Calculated properties

monoclinic Ag3In2BiO6 (C2/m), (010) slab, 15.3-Å-thick slab | PBEsol | average nearest-neighbor distance 2.086 Å | geometric slab thickness excluding atomic radii 13.69 Å | shortest nearest-neighbor distance 2.017 Å
RuCoAl (Cmcm), (001) surface, 4.2 Å film | PBEsol | average nearest-neighbor distance 2.429 Å | geometric slab thickness excluding atomic radii 2.512 Å | shortest nearest-neighbor distance 2.294 Å
beta-molybdenum diboride, (11-20) slab, 7.5-Å-thick slab | PBEsol | average nearest-neighbor distance 1.895 Å | geometric slab thickness excluding atomic radii 6.155 Å | shortest nearest-neighbor distance 1.667 Å
FeCo3, thin (001)-oriented layer, parent-cubic {111} orientation, thickness of about 8 Å, with replacement of the outermost iron by copper | PBEsol | average nearest-neighbor distance 2.388 Å | thickness between the outermost atoms 6.154 Å | first-neighbor distance from a substitutional site to the film's host atoms 2.465 Å
cubic cadmium (Cd) (Fm-3m), (001) slab, 9.0-Å-thick slab | PBE | average nearest-neighbor distance 3.191 Å | shortest nearest-neighbor distance 3.191 Å
Ga6AsP2Sb3 (P31m), (10-10) surface, 18.7 Å film | PBE | average nearest-neighbor distance 2.469 Å | geometric slab thickness excluding atomic radii 17.70 Å | shortest nearest-neighbor distance 2.329 Å
Hf3S4Se2 (C2/m), sheet, 1 layer | PBE+D3(BJ) | average nearest-neighbor distance 2.562 Å | thickness between the outermost atoms 3.307 Å | unit cell dimension a 3.651 Å | b 18.93 Å
monoclinic TaSnS4 (P2/m), 2D form, 1-layer slab | PBE+D3(BJ) | average nearest-neighbor distance 2.494 Å | thickness between the outermost atoms 2.904 Å | unit cell dimension a 3.506 Å | b 6.464 Å
YAuSn, thin (10-10)-oriented layer, thickness of about 8 Å, with substitution of the outermost Sn by Ge | PBE | average nearest-neighbor distance 2.788 Å | thickness between the outermost atoms 6.692 Å | first-neighbor distance from a substitutional site to the film's host atoms 2.627 Å
trigonal InBP2 (P3m1), (11-20) slab, 7.3-Å-thick slab | PBE | average nearest-neighbor distance 2.100 Å | geometric slab thickness excluding atomic radii 6.394 Å | shortest nearest-neighbor distance 1.909 Å
orthorhombic Re2AlB2 (Cmmm), (110) slab, 11.7-Å-thick slab | LDA | average nearest-neighbor distance 2.077 Å | geometric slab thickness excluding atomic radii 10.47 Å | shortest nearest-neighbor distance 1.766 Å
trigonal ordered ZnS0.5Se0.5 (P3m1), (11-20) slab, 5.9-Å-thick slab | PBE | average nearest-neighbor distance 2.344 Å | geometric slab thickness excluding atomic radii 4.416 Å | shortest nearest-neighbor distance 2.267 Å